{"formula": "O-decorated regular Si-Si bond near the Si₄O₅N₂/Si(001) interface", "case": "0.1 Å deep in a-Si₄O₅N₂, measured from interface 2", "xc": "HISS", "remark": "one site in one model; a lower state of another sort isn't counted; the defect moves or rebonds away from this site; not checked against measurements", "ΔE_rxn for passivation (ref. molecular O₂, E_F at Si midgap, neg. = exothermic) [eV]": -3.63, "passivation reaction energy (negative if exothermic) from H₂O, releasing H₂, Fermi level at mid-gap of Si [eV]": -0.87}